Computed values

Formula	Space group	Method	Result
Hg3MgS2Se2	Cmm2	PET-MAD-S 1.6 (machine-learned potential)	ΔEf -0.56 eV/atom
SrCaSn2O6	P4/mmm	DFT-PBEsol	volume per atom 13.2 Å^3/atom